According to SevenNet-l3i5 (machine-learned potential), monoclinic Ga3AlAs2Sb2 (space group Cm, #8) has a formation energy of -0.23 eV per atom.